| Formula | Symmetry | System | Functional | Remark | Result |
|---|---|---|---|---|---|
| Si substituting for Hf near the interface of orthorhombic-phase Hf0.5Zr0.5O2(100) on amorphous SiO2 | - | 0.1 Å into the amorphous SiO2 from interface 1, at a site bonded to 6 O, Fermi level at the VBM of orthorhombic Hf0.5Zr0.5O2, against Si and hcp Hf | HISS | one site in one model; includes a wider rearrangement of the stack; not converged with the cell's size; a hybrid's energy for a metal is a doubtful reference; not checked against measurements | formation energy of the 0 charge state 2.67 eV; formation energy of the -1 charge state 8.87 eV; formation energy of the -2 charge state 14.40 eV |
| surface reaction CH3CHCH2* → CH3CHCH* + H* on aluminum-terminated D023-ZrAl3(110) | - | - | harmonic transition-state theory on optB88-vdW//rev-vdW-DF2 | the same calculation in rev-vdW-DF2 missed its lab check on barriers | log10 of the forward rate constant in s⁻¹ at 200 °C 0.8; log10 of the forward rate constant in s⁻¹ at 300 °C 3.0; log10 of the forward rate constant in s⁻¹ at 400 °C 4.5; log10(k_rev/s⁻¹) at 300 °C, per site at unit coverages 2.8; log10 of the probability of reaction per surface impingement from the gas at 300 °C -5.9 |
| MgO | Fm-3m | B on Mg's site next to Ti on Mg's site, charge +1, spin 1, about C1 symmetry, nucleus: O with 5 Mg at 2.09 to 2.13 Å and 1 Ti at 2.13 Å, 2.13 Å from the atom with the most spin | HSE | - | principal component of A(¹⁷O) with the smallest absolute value 2.56 MHz; principal component of A(¹⁷O) with the second-largest magnitude 3.17 MHz; ¹⁷O principal hyperfine coupling constant (largest in magnitude) -3.87 MHz; core contribution to the ¹⁷O Fermi contact term 0.80 MHz |
| (100) surface of Si0.5Ge0.5 with each dimer capped by OH at silicon and H at germanium, the groups alternating sides along the row | - | B atom (bonded to 3 F, and to O of the surface) of intact adsorbed BF3, surface coverage 0.82 nm⁻² | r2SCAN+rVV10 | one random arrangement of the alloy | distance from B to its nearest bonded F neighbour 1.35 Å; longest B-F bond distance 1.38 Å; B–O bond length to the surface 1.61 Å; z coordinate relative to the highest non-hydrogen atom of the slab without adsorbate 0.4 Å |
| single-layer MoS2 in which S has been replaced by F at a density of 8.6 per square nanometre | - | recoil ejection of MoF from the surface, Mo at z_top − 1.90 Å (z_top = highest atom), MoF kicked as one unit along the outward normal with its shared ligands, bonded to the surface via 3 Mo-S, 2 Mo-F and 2 F-Mo, A = 1.40 nm², T = 0 K, 10.65 eV recoil, single trajectory, fragment = kicked atoms + ligands that went with them − any that came off | r2SCAN molecular dynamics | - | spin moment integrated in the departing fragment's atomic spheres at 140.5 fs 3.36 μB; spin moment integrated in the departing fragment's atomic spheres at 172.87 fs 3.42 μB; spin moment integrated in the departing fragment's atomic spheres at 215.37 fs 3.36 μB; spin moment integrated in the departing fragment's atomic spheres at 260.43 fs 3.29 μB |
| fluorinated ZnO(10-10) (wurtzite) with F at 11.9 per nm² | - | C atom (in C3H9Si; bonded to 3 H and Si; one of 3 alike) of reacted SiMe3Cl (split into C3H9Si (on F) and Cl (on Zn)), surface coverage 0.75 nm⁻² | r2SCAN on r2SCAN+rVV10 geometries | the surface is metastable, as it has a lower form; other products may be lower | C Bader charge (ground state) -0.76 e; Q_Bader of C (final state, incl. core-hole charge) -1.42 e; change in adsorbate Bader electron population from the ground state to the core-hole state (overestimates electron transfer) 0.10 |
| 4H-SiC | - | substitutional gallium on the silicon site (GaSi), 4H polytype, charge 0, spin 1/2, on the hexagonal site of Si, about C1 symmetry, nucleus: C with 4 Si at 1.89 to 1.90 Å, 6.27 Å from the atom with the most spin | DD-PBE0 on HSE06 geometries | - | ¹³C isotropic hyperfine parameter a_iso 4.64 MHz; b(¹³C) (where A∥ = a + 2b) 6.74 MHz; Voronoi atomic spin population ρ 0.059 electrons |
| hexagonal MoTe2 | - | substitutional boron on the molybdenum site (BMo) | r2SCAN+rVV10 with HSE06 band edges | a charge may not be stable; a lower state may be missing; this method missed its lab check | lower limit of the stable charge states -2 e |
| gaseous MoOCl(OtBu) | - | name: (tert-butoxo)chlorooxomolybdenum | G0W0@ωB97X-D3(BJ)//ωB97X-D3(BJ) | not checked against measurements | vertical ionization energy from occupied level 13 (counted from the HOMO, degenerate levels as one) 13.6 eV; vertical ionization energy from occupied level 14 (counted from the HOMO, degenerate levels as one) 13.6 eV; vertical ionization energy from occupied level 15 (counted from the HOMO, degenerate levels as one) 13.7 eV; vertical ionization energy from occupied level 16 (counted from the HOMO, degenerate levels as one) 14.0 eV; vertical ionization energy from occupied level 17 (counted from the HOMO, degenerate levels as one) 14.1 eV; vertical ionization energy from occupied level 18 (counted from the HOMO, degenerate levels as one) 14.3 eV |
| amorphous phase of InGaZnO4 (270 K/ps quench) | - | Ga atom (bonded to 4 O; 3.41 Å from the defect) at an O vacancy with one H 2.7 Å away (charge -1; as H on metal; the missing O was bonded to 1 In, 1 Ga and 1 Zn; the metals nearest to the vacant site are In at 1.3 Å, Ga at 1.6 Å, Zn at 2.7 Å, In at 3.1 Å and Ga at 3.4 Å) | HSE06 on r2SCAN geometries | such values missed their lab check; a learned potential made the glass; metals trap two of the electrons, and in HSE06 such forms are almost never as stable as charge +1 | NQCC C_Q for Ga-71 -13.0 MHz |
| Os | P63/mmc, #194 | interstitial carbon (C_i), ground-state configuration, C adjacent to 6 Os | r²SCAN | - | net Bader charge of carbon -0.93 e; Bader atomic volume of carbon 6.6 Å^3 |
| freestanding HfO2 membrane with (-111) faces and 5 cation layers, derived from the monoclinic P21/c polymorph | - | HF adsorbed on both faces, 1 per 44 Å² on each | one-shot HSE06 on r2SCAN+rVV10 orbitals and geometries | not checked against measurements; sensitive to the arrangement of H; the k-mesh can miss a band edge | electron affinity from the bulk CBM, averaged over both surfaces 1.87 eV |
| wurtzite GaN | P63mc, #186 | interstitial nitrogen next to substitutional iron on the gallium site (N_i–Fe_Ga), charge +2, spin 2, about C1 symmetry, nucleus: Ga with 4 N at 1.93 to 1.97 Å, 3.19 Å from the atom with the most spin | DD-PBE0 on HSE06 geometries | may be spin-contaminated | nuclear quadrupole coupling constant (NQCC) of gallium-69 8.22 MHz; Voronoi atomic spin population ρ 0.009 electrons |
| zinc-blende GaAs | - | arsenic-site vacancy next to substitutional silicon on the gallium site (VAs–SiGa), charge 0, Cs symmetry, local vibrational mode: the 3rd highest of 3 | RPBE at r2SCAN's lattice | may lie within the host's longitudinal optical band | harmonic vibrational frequency (64-site supercell, single k-point) 298 cm^-1 |
| galena (PbS) | Fm-3m | Br on S's site | HSE | a further charge may be stable; this method missed its lab check | highest stable charge q 1 e; lower limit of the stable charge states 0.00 e |
| Si | Fd-3m, #227 | positive (interstitial-type) Frank partial with an V interstitial, Burgers vector 1/3⟨111⟩, line along ⟨110⟩, fault plane (111), core structure: 5/7 ring, with every atom fourfold, one defect per 15.4 Å of line | r²SCAN | not checked against measurements | ε(+1/0) − E_VBM,bulk at the core 0.25 eV; bulk defect level (+2/+1) above E_v 0.21 eV; bulk defect level (+1/0) above E_v 0.57 eV |
| a-Si3N4 with 4.3 NH2/nm² and 4.3 NH/nm² | - | etch step (*N)SiF3 + HF(g) → *NH + SiF4(g) (HF breaking the last Si-N back bond; once the site has reacted with 2 HF), initial coordination shell of the reacting Si: 3 F at 1.57, 1.58 and 1.59 Å plus 1 N at 1.68 Å, scissile bond 1.68 Å, supercell area 1.16 nm² | r2SCAN+rVV10 | its edge-sharing tetrahedra may be unusually reactive; one patch of a glass that a learned potential made; one site of one small amorphous model; the reference surface relaxed to a lower form; the surface is metastable, as it has a lower form | length of the newly formed N–H bond in the product 1.03 Å |
| beta-Ga2O3 | - | substitutional hafnium on the gallium site next to substitutional iron on the gallium site (HfGa–FeGa), lowest-energy configuration for each charge state | HSE | the supercell may bias an open shell's anisotropy; not checked against measurements | ∂E^f/∂ε_biax, (001) plane, tensile ε > 0, q = +1, E_F = VBM -154 meV/%; strain derivative of the defect formation energy under uniaxial tension along [100], charge state +1, Fermi level at the VBM -31 meV/% |
| ordered Hf0.5Zr0.5O2 | Pc, #7 | substitutional magnesium on the hafnium site next to substitutional lanthanum on the hafnium site (MgHf–LaHf), polar orthorhombic phase, alternating Hf/Zr (001) layers, charge state -1 | r²SCAN | - | atoms-in-molecules (AIM) charge of one oxygen atom 1.6 Å from the defect's center -0.76 e; atoms-in-molecules (AIM) charge of one oxygen atom 2.2 Å from the defect's center -1.31 e; O QTAIM charge (single atom, 2.5 Å from the defect centre, lower-valued of 2 site types there) -1.38 e; Bader charge on a single O atom at 2.5 Å from the defect centre, the higher of 2 distinct values there -1.32 e; atoms-in-molecules (AIM) charge of one oxygen atom 2.6 Å from the defect's center -1.33 e; atoms-in-molecules (AIM) charge of one oxygen atom 2.7 Å from the defect's center -1.34 e |
| atomic oxygen adsorbed on the Rh(211) surface with 1.7 preadsorbed acetylacetonate ligands per nm² | - | 1.78 nm² cell, acac: acetylacetonate | optB88-vdW//rev-vdW-DF2 | the same calculation in rev-vdW-DF2 missed its lab check on clean surfaces; the clean surface's cell may differ in width | change in adsorption energy relative to the clean surface (positive = weaker binding) -0.03 eV |
| α-cristobalite SiO2(101) surface with 4.9 single silanol groups per nm² | - | band of the Si-O stretch of OH bonded to Hf and Si (one mode per cell) at the reacting site after the step O-Hf(OMe)3* → O-HfH(OMe)2* + H2C=O (earlier: Hf(OMe)4 monomer binds at O-H and loses OMe as MeOH), 1.6 nm² surface cell | GGA-PBEsol | another conformer than in r2SCAN+rVV10; the product may have lower forms | mean bond length ⟨r⟩ of the stretching bonds 1.685 Å |
| cubic diamond (C) | - | substitutional nickel dopant (NiC), charge -1, spin 3/2, about Td symmetry, nucleus: C with 4 C at 1.52 to 1.54 Å, 5.05 Å from the atom with the most spin, mean of 12 alike | PBEsol on HSE06 geometries | - | ¹³C isotropic hyperfine parameter a_iso 1.20 MHz; b(¹³C) (where A∥ = a + 2b) 0.33 MHz; Voronoi atomic spin population ρ 0.005 electrons |
| TaI* → Ta* + I* bond scission on Al-terminated Al3Ta (110) pre-covered with 17.2 Al nm⁻² | - | supercell area of 1.4 nm² | harmonic transition-state theory on optB88-vdW//rev-vdW-DF2 | the same calculation in rev-vdW-DF2 missed its lab check on clean surfaces' barriers; the surface itself rearranges; an adsorbed state may be short-lived; the barrier may be far too high, as the path may not begin at the reactant's lowest pose; only an estimate, as no saddle converged | log10 of the forward rate constant in s⁻¹ at 200 °C 5.1; log10 of the forward rate constant in s⁻¹ at 300 °C 6.6; log10 of the forward rate constant in s⁻¹ at 400 °C 7.6 |
| substitutional Mo_Si at the coincidence-site interface of C54-structure TiSi2(001) with 3C-SiC(111) terminated by Si | - | substituting on the most compressed Si site, one solute atom per 0.59 nm², matched at 3:7 surface cells, rotated by 10.7°, SiC strained by 1.6% and 1%, with a the shortest axis and c the longest | r²SCAN | not checked against measurements; an idealized interface, with no sites tried inside the SiC | solute binding energy relative to a substitutional site in bulk TiSi2, negative if bound -1.86 eV |